At the transition-state theory on HSE06-D3(BJ)//r2SCAN+rVV10 level, the reaction O-InMe2* + H2O2 → O-InMe(OMe)* + H2O (oxidant's insertion; following O-H* + InMe3 → O-InMe2* + CH4; the grafted In is bonded to one O and one OH of the surface) on α-cristobalite SiO<sub>2</sub>(101) at a hydroxyl coverage of 4.9 nm⁻² (one OH per silanol Si) (1.63 nm² cell) (remark: not checked against measurements; a higher saddle may lie on the way; other bonds change too) shows a decadic logarithm of the rate of passage over the barrier (s⁻¹ per empty site) starting from gas at 1 Torr and 100 °C of -7.2, a decadic logarithm of the rate of passage over the barrier (s⁻¹ per empty site) starting from gas at 1 Torr and 200 °C of -5.4, a decadic logarithm of the rate of passage over the barrier (s⁻¹ per empty site) starting from gas at 1 Torr and 300 °C of -4.1, a decadic logarithm of the rate of passage over the barrier (s⁻¹ per empty site) starting from gas at 1 Torr and 400 °C of -3.2, a log10(k/s⁻¹) from the adsorbed state at 100 °C of -5.3 and a log10(k/s⁻¹) from the adsorbed state at 200 °C of -1.3.